{"formula": "C on the Si site at the (112)[1-10] symmetric tilt grain boundary in C11b WSi2", "case": "substituting on the most compressed Si site, one solute atom per 0.82 nm²", "xc": "r2SCAN", "remark": "not checked against measurements", "segregation energy from a substitutional site in bulk WSi2 (negative if bound) [eV]": -0.48}